Computed values

HSE06 predicts that the hydrogen-tin pair (H(i)–Sn(Ga)) in GaN (charge +1, spin 1/2, about Cs symmetry, nucleus: H with 1 N at 1.03 Å, part of the defect, 3.57 Å from the atom with the most spin) (remark: this charge is never the stable one) has an isotropic ¹H hyperfine coupling a of 137 MHz, an axial ¹H hyperfine coupling b (A∥ = a + 2b) of 3.07 MHz, a net spin on the atom (in its Voronoi cell) of 0.054 electrons, a net s spin on the atom (in its PAW sphere) of 0.033 electrons and a net p spin on the atom (in its PAW sphere) of -0.001 electrons.
DD-PBE0 on HSE06 geometries gives the hydrogen-hydrogen pair (H(i)–H(i)) in c-BN (charge +1, spin 1/2, about C3v symmetry, nucleus: H with 1 B at 1.31 Å, part of the defect and with the most spin) (remark: this charge is never the stable one) an isotropic ¹H hyperfine coupling a of 877 MHz, an axial ¹H hyperfine coupling b (A∥ = a + 2b) of 27.8 MHz and a net spin on the atom (in its Voronoi cell) of 0.334 electrons.
DD-PBE0 on HSE06 geometries gives the hydrogen-germanium pair (H(i)–Ge(Al)) in AlN (charge -1, spin 1/2, about Cs symmetry, nucleus: H with 1 Ge at 1.66 Å and 2 Al at 1.85 Å, part of the defect, 1.66 Å from the atom with the most spin) (remark: this charge is never the stable one) an isotropic ¹H hyperfine coupling a of 2.31 MHz, an axial ¹H hyperfine coupling b (A∥ = a + 2b) of 2.53 MHz and a net spin on the atom (in its Voronoi cell) of 0.006 electrons.